Simulation summary

Mn substituting for Al at the Σ7 (321)[-111] symmetric tilt grain boundary in CsCl-type NiAl, 1.09 solute atoms per nm²
functional: r2SCAN meta-GGA
remark: not checked against measurements
lowest segregation energy relative to the same kind of site in bulk NiAl (negative if bound): -0.22 eV